## Al3In2As5 in C2, biaxially strained by +2% in the (001) plane
SevenNet-l3i5+D3(BJ) (machine-learned potential) results
average volume per atom: 25.5 Å3/atom

## HfTiVN3 in P3m1, at 4 GPa
r2SCAN results
average volume per atom: 9.8 Å3/atom

## Ga3N2As in I-4m2
PBEsol results
average volume per atom: 14.5 Å3/atom

## GaInSeTe in P3m1
PBE+D3(BJ) results
average volume per atom: 29.4 Å3/atom

## CdMg4SSe4 in Imm2
PBEsol results
average volume per atom: 25.8 Å3/atom

## CuAgNi in I4mm, under an applied pressure of 3 GPa
r2SCAN results
average volume per atom: 12.8 Å3/atom

## AlInNSb in P3m1
PET-MAD-S 1.6 (machine-learned potential) results
average volume per atom: 21.6 Å3/atom

## Pt3Ti2Se10 in P-3m1, biaxially strained by +1.2% in the (0001) plane
GFN1-xTB (tight binding) results
average volume per atom: 19.0 Å3/atom